- Zr4SeS7 (R3m): LDA (remark: doubtful: it includes the strain energy of another functional's geometry) energy of mixing from ZrS2 and ZrSe2 in the Fd-3m structure -0.282 meV/atom